Calculated properties

monoclinic K2SnS4 (C2/m) / r2SCAN+rVV10 / average K Bader charge 0.85 e / average Sn Bader charge 1.53 e / average S Bader charge -0.81 e
hexagonal Y2PdAl3 (P6_3/mmc) / DFT (r2SCAN) / average Y Bader charge 1.46 e / average Pd Bader charge -2.33 e / average Al Bader charge -0.20 e